Compound, Symmetry, System, Method, Remark, Result
Hf3S2Te3Se, -, 2D slab, PBEsol, -, mean distance to the nearest neighbour 2.647 Å; height between the outermost atoms 3.673 Å; lattice constant a 6.509 Å; lattice constant b 11.28 Å; mean distance from the Hf site to its 6 nearest neighbours 2.720 Å
CuBr (copper(I) bromide), #186, at the lattice parameters of CuCl, PBE, -, mean distance to the nearest neighbour 2.337 Å; mean distance from the Br site to its 4 nearest neighbours 2.349 Å
2H-copper gallium oxide, -, "+3% (0001) biaxial strain, out-of-plane dimension fixed", PBEsol, -, mean distance to the nearest neighbour 1.898 Å; shortest distance from O to its first shell of neighbours 1.855 Å; longest distance from O to its first shell of neighbours 2.028 Å
Lu2GaScO6, #187, applied [11-20]–[1-100] shear of +3%, LDA, -, mean distance to the nearest neighbour 2.008 Å; shortest distance from Sc to its first shell of neighbours 1.986 Å; longest distance from Sc to its first shell of neighbours 2.050 Å
VSn2S6, -, "2D slab, isotropic in-plane strain of +1%", PBEsol, doubtful, mean distance to the nearest neighbour 2.440 Å; height between the outermost atoms 3.015 Å; shortest distance from S to its first shell of neighbours 2.333 Å; longest distance from S to its first shell of neighbours 2.624 Å
KLaTi2O6, #123, "+2.4% (001) biaxial strain, out-of-plane dimension fixed", PBEsol, -, mean distance to the nearest neighbour 2.123 Å; shortest distance from K to its first shell of neighbours 2.814 Å; longest distance from K to its first shell of neighbours 2.916 Å
ordered Ge0.25Si0.75O2, #10, "+3% uniaxial deformation along [100], cell otherwise fixed", PBEsol, -, mean distance to the nearest neighbour 1.802 Å; shortest distance from Si to its first shell of neighbours 1.778 Å; longest distance from Si to its first shell of neighbours 1.850 Å
Nb2AsP, Imm2, +1.5% shear strain between [010] and [100], PBEsol, -, mean distance to the nearest neighbour 2.533 Å; shortest distance from As to its first shell of neighbours 2.571 Å; longest distance from As to its first shell of neighbours 2.604 Å
CdCl2 (cadmium chloride), #166, "+4.5% (0001) biaxial strain, out-of-plane dimension fixed", PBE+D3(BJ), -, mean distance to the nearest neighbour 2.698 Å; shortest distance from Cl to its first shell of neighbours 2.698 Å; longest distance from Cl to its first shell of neighbours 2.698 Å
PrCuAl3, #107, applied [110]–[001] shear of +2.25%, PBEsol, -, mean distance to the nearest neighbour 2.536 Å; shortest distance from Pr to its first shell of neighbours 3.091 Å; longest distance from Pr to its first shell of neighbours 3.415 Å
GaAl4As5, I-4, on the lattice of GaAl4P5, PBE, -, mean distance to the nearest neighbour 2.383 Å; mean distance from the As site to its 4 nearest neighbours 2.384 Å
WRu3, #221, at the lattice parameters of NbRu3, PBEsol, -, mean distance to the nearest neighbour 2.722 Å; mean distance from the W site to its 12 nearest neighbours 2.722 Å
alpha-cristobalite germania, -, "+2.4% (001) biaxial strain, out-of-plane dimension fixed", PBEsol, -, mean distance to the nearest neighbour 1.752 Å; shortest distance from O to its first shell of neighbours 1.752 Å; longest distance from O to its first shell of neighbours 1.756 Å
Hg3STe2, P3m1, on the lattice of Cd3STe2, PBEsol, -, mean distance to the nearest neighbour 2.662 Å; mean distance from the Hg site to its 4 nearest neighbours 2.714 Å
Ba3HfZr2O9, #65, "+3% (001) biaxial strain, out-of-plane dimension fixed", PBEsol, -, mean distance to the nearest neighbour 2.291 Å; shortest distance from O to its first shell of neighbours 2.089 Å; longest distance from O to its first shell of neighbours 2.166 Å
β-Si3N4, P63/m, +6.75% shear strain between [0001] and [11-20], PBE, -, mean distance to the nearest neighbour 1.743 Å; shortest distance from Si to its first shell of neighbours 1.741 Å; longest distance from Si to its first shell of neighbours 1.756 Å